TiMo3S2Se6 (P3m1); HSE06+D3(BJ); calculated band gap: 0.0 eV